DFT results

* Ti substituting for Al at the Σ5 (310)[001] symmetric tilt grain boundary in L12 Al3Sc, substituting for Al 2.2 Å from the boundary plane, one solute atom per 1.06 nm²: r2SCAN (remark: not checked against measurements) E_seg vs. substitutional solute in bulk Al3Sc (E_seg < 0: segregation favored) -0.42 eV